Crystal  Space group  Functional  Remark  Compression modulus [GPa]
ZnCd₂MgS₄  P4̄2m, No. 111  r2SCAN meta-GGA  -  65
CuAgBiO3  Pc  r2SCAN meta-GGA  -  81
ZrW2AlC4  C2/m  SevenNet-0 (machine-learned potential)  -  306
Bi₂MgTe₄  R3̄m, No. 166  PET-MAD-S 1.6+D3(BJ) (machine-learned potential)  -  33
Al₂Fe₉Si  P3̄m1, No. 164  MACE-MPA-0 (machine-learned potential)  -  173
Zn₄Ni₈Ti₂ScZr  I4/mmm, No. 139  PET-OMat-S (machine-learned potential)  -  144
CrSnInCl₆  P3, No. 143  r2SCAN+rVV10  -  22
AgNdLa₂  I4/mmm, No. 139  PET-OMat-S (machine-learned potential)  -  31
GaIn₃Se₃S  Cm, No. 8  MACE-MPA-0+D3(BJ) (machine-learned potential)  -  28
MnCa₂O₃Br  P4/nmm, No. 129  r2SCAN+D3(BJ)  not the ground state  56
MnRhNiZn  Pmmm  SevenNet-0 (machine-learned potential)  -  141
AlNi₃Mn₂S₈  R3̄m, No. 166  PET-OMat-S (machine-learned potential)  -  55
HfTeSe₄  C2/m, No. 12  PET-MAD-S 1.6+D3(BJ) (machine-learned potential)  -  27
Al₂Tl₂Se₃Te  Pm, No. 6  SevenNet-l3i5+D3(BJ) (machine-learned potential)  -  22
Ca3Mg2Cu2As4  P-3m1  SevenNet-l3i5 (machine-learned potential)  -  58
CuMgBa₆  I4/mmm, No. 139  r2SCAN meta-GGA  -  11